| Crystal | Space group | Method | Theoretical VBM–CBM gap [eV] |
|---|---|---|---|
| Zn3Cd2S2Te3 | Cm | DFT-HSE06 | 1.5 |